Task: estimate the DFT-LDA result for a freestanding sheet of TiOCl.
Answer: E_vac − EF 5.4 eV

Task: estimate the DFT (PBEsol) result for a freestanding sheet of Fe2AsCl (uniaxial ε = -1.6% along the shortest lattice translation) (remark: doubtful).
Answer: E_vac − EF 5.3 eV

Q: What does DFT (PBEsol) give for a sheet of NbSSe (+0.5% biaxial strain in its plane) (remark: doubtful)?
A: The E_vac − EF is 5.9 eV.

Task: estimate the DFT (PBEsol) result for a sheet of TiSnSe2Te2 (on the lattice of HfSnSe2Te2) (remark: doubtful).
Answer: E_vac − EF 5.2 eV

Task: estimate the DFT (PBEsol) result for a freestanding sheet of Mo2ReS3Se3 (in-plane εxx = εyy = +1.5%) (remark: doubtful).
Answer: E_vac − EF 4.1 eV

Task: estimate the DFT (PBE) result for a freestanding sheet of ordered W0.5Mo0.5Te2.
Answer: E_vac − EF 4.4 eV

Q: What does MS2 give for a freestanding sheet of CuBr2?
A: The E_vac − EF is 6.0 eV.

Task: estimate the DFT (PBE) result for a freestanding sheet of TaS2.
Answer: E_vac − EF 6.0 eV

Task: estimate the DFT (PBEsol) result for a freestanding sheet of ordered ReS1.5Se0.5 (remark: doubtful).
Answer: E_vac − EF 4.6 eV

Q: What does hybrid DFT (HSE06) give for a sheet of WSe2 (+6% uniaxial strain in its plane, at right angles to a shortest lattice vector, other dimensions held)?
A: The E_vac − EF is 5.1 eV.

Q: What does hybrid DFT (HSE06) give for a sheet of ZrPbPBr (remark: doubtful: this k-mesh is coarse for a metal)?
A: The E_vac − EF is 4.3 eV.

Q: What does DFT (PBE) give for a freestanding sheet of NbWS3Se (remark: doubtful)?
A: The E_vac − EF is 5.8 eV.

Task: estimate the DFT (PBEsol) result for a freestanding sheet of SnMoS4.
Answer: E_vac − EF 6.0 eV

Q: What does DFT-LDA give for a freestanding sheet of ordered MnSe0.75Te0.25 (remark: doubtful)?
A: The E_vac − EF is 4.3 eV.

Task: estimate the AM05 result for a freestanding sheet of ZrVP2Cl2 (remark: doubtful).
Answer: E_vac − EF 4.9 eV

Task: estimate the DFT-LDA result for a sheet of TiCl3.
Answer: E_vac − EF 5.4 eV

Task: estimate the rSCAN result for a freestanding sheet of ReMoS4.
Answer: E_vac − EF 4.6 eV

Q: What does DFT (PBE) give for a freestanding sheet of VO2?
A: The E_vac − EF is 6.8 eV.

Task: estimate the hybrid DFT (HSE06) result for a freestanding sheet of C (in-plane εxx = εyy = +1.2%) (remark: doubtful).
Answer: E_vac − EF 4.4 eV

Q: What does DFT (PBEsol) give for a freestanding sheet of SnSiSSe3 (in-plane εxx = εyy = +2.4%) (remark: doubtful)?
A: The E_vac − EF is 5.7 eV.

Task: estimate the PW91 result for a freestanding sheet of Hf3S2Te3Se.
Answer: E_vac − EF 4.9 eV

Q: What does DFT (PBEsol) give for a freestanding sheet of MnGaAlS4 (uniaxially strained in-plane by +4.5%, normal to a shortest lattice vector, remaining dimensions unchanged) (remark: doubtful)?
A: The E_vac − EF is 3.9 eV.

Q: What does DFT (PBE) give for a freestanding sheet of CuGaSeTe (remark: doubtful)?
A: The E_vac − EF is 5.2 eV.

Q: What does DFT (PBEsol) give for a freestanding sheet of MoReTe4 (ε = +2.4% along the shortest lattice translation, zero transverse strain)?
A: The E_vac − EF is 4.5 eV.

Q: What does DFT (r2SCAN) give for a freestanding sheet of MoTe2?
A: The E_vac − EF is 4.5 eV.

Q: What does DFT (PBEsol) give for a freestanding sheet of NiO?
A: The E_vac − EF is 5.0 eV.

Task: estimate the DFT-LDA result for a freestanding sheet of FeSe (remark: doubtful).
Answer: E_vac − EF 4.6 eV

Task: estimate the DFT-LDA result for a freestanding sheet of HfZrSn2Te8 (in-plane εxx = εyy = +1.5%).
Answer: E_vac − EF 5.4 eV

Task: estimate the DFT (PBEsol) result for a freestanding sheet of Nb2SnMoS8 (uniaxial ε = +3.2% along the shortest lattice translation).
Answer: E_vac − EF 6.0 eV

Q: What does DFT (PBEsol) give for a freestanding sheet of WTe2?
A: The E_vac − EF is 4.4 eV.

Task: estimate the hybrid DFT (HSE06) result for a freestanding sheet of MnFeTe2 (remark: doubtful: this k-mesh is coarse for a metal).
Answer: E_vac − EF 4.8 eV

Q: What does DFT-LDA give for a freestanding sheet of HfPtSe3Te (remark: doubtful)?
A: The E_vac − EF is 4.7 eV.